compound; symmetry; system; theory; result
Mg₂Zn₃Te₅(1 0 0) slab; I4̄m2, #119; 8.8 Å film; DFT-HSE06; "⟨d_NN⟩ 2.649 Å; distance between the top and bottom atomic planes of the slab 7.105 Å; minimum interatomic distance 2.606 Å"
La5RuTe4; -; (001) film, about 10 Å thick (on the ordered crystal's own axes), with Fe for the outermost Ru; DFT-PBEsol; "⟨d_NN⟩ 2.911 Å; geometric thickness (center to center of the outermost atoms) 6.575 Å; nearest-neighbor distance between a substituted site and the rest of the film 2.621 Å"
InGa₄NAs₄(0 1 0) slab; Cm, #8; 3.9 Å film; DFT-r2SCAN; "⟨d_NN⟩ 2.207 Å; distance between the top and bottom atomic planes of the slab 3.347 Å; minimum interatomic distance 1.855 Å"
WFe₅Al₄(1 0 1) slab; P4/mmm, #123; 11.3 Å film; DFT-PBEsol; "⟨d_NN⟩ 2.427 Å; distance between the top and bottom atomic planes of the slab 10.67 Å; minimum interatomic distance 2.381 Å"
LaAu₄AgGa₂(112̄0) slab; R3̄m, #166; 4.4 Å film; DFT-r2SCAN; "⟨d_NN⟩ 2.693 Å; distance between the top and bottom atomic planes of the slab 3.151 Å; minimum interatomic distance 2.607 Å"
YPd₂Si₂(1 0 0) slab; I4/mmm, #139; 6.1 Å film; DFT-r2SCAN; "⟨d_NN⟩ 2.524 Å; distance between the top and bottom atomic planes of the slab 4.422 Å; minimum interatomic distance 2.369 Å"
BaSn₂Te₃(112̄0) slab; P3̄m1, #164; 9.2 Å film; DFT-PBEsol; "⟨d_NN⟩ 3.027 Å; distance between the top and bottom atomic planes of the slab 7.244 Å; minimum interatomic distance 2.954 Å"
Mg₂Cd₃Se₃Te₂(112̄0) slab; R3m, #160; 8.8 Å film; DFT-HSE06; "⟨d_NN⟩ 2.621 Å; distance between the top and bottom atomic planes of the slab 7.556 Å; minimum interatomic distance 2.510 Å"
HfPd4Al3; R-3m; (11-20) surface, 4.4 Å film; DFT-r2SCAN; "⟨d_NN⟩ 2.602 Å; distance between the top and bottom atomic planes of the slab 2.210 Å; minimum interatomic distance 2.584 Å"
Fe3In; P63/mmc; (10-10) surface, 9.3 Å film; DFT-r2SCAN; "⟨d_NN⟩ 2.499 Å; distance between the top and bottom atomic planes of the slab 8.199 Å"
Pt2PdIn4; -; (10-11) film, about 7 Å thick (on the ordered crystal's own axes), with Al for the outermost In; DFT-PBEsol; "⟨d_NN⟩ 2.562 Å; geometric thickness (center to center of the outermost atoms) 4.343 Å; nearest-neighbor distance between a substituted site and the rest of the film 2.497 Å"
TiTaCo₂(1 1 0) slab; P4/mmm, #123; 8.0 Å film; DFT-r2SCAN; "⟨d_NN⟩ 2.480 Å; distance between the top and bottom atomic planes of the slab 6.410 Å; minimum interatomic distance 2.390 Å"
Sn₅Se₄(0 1 0) slab; P2₁/c, #14; 5.7 Å film; DFT-PBEsol; "⟨d_NN⟩ 2.671 Å; distance between the top and bottom atomic planes of the slab 4.549 Å; minimum interatomic distance 2.607 Å"
AsSe₂; C2/m, #12; two-dimensional (2D) nanosheet, 3 layers; HSE06+D3; "⟨d_NN⟩ 2.360 Å; geometric thickness (center to center of the outermost atoms) 13.95 Å; mean interlayer distance 5.448 Å"
RhZnSb(1 1 0) slab; F4̄3m, #216; 8.6 Å film; DFT-r2SCAN; "⟨d_NN⟩ 2.538 Å; distance between the top and bottom atomic planes of the slab 6.704 Å; minimum interatomic distance 2.486 Å"
Zr₆N₂O(0 0 1) slab; Pnnm, #58; 9.7 Å film; DFT-r2SCAN; "⟨d_NN⟩ 2.186 Å; distance between the top and bottom atomic planes of the slab 8.139 Å; minimum interatomic distance 2.068 Å"